GaSe/In2Se3-tet vdW heterojunction by r2SCAN+rVV10 with HSE06 band edges (remark: this method failed a lab check: barrier for holes) => hole barrier from the lower sheet into the upper 0.861 eV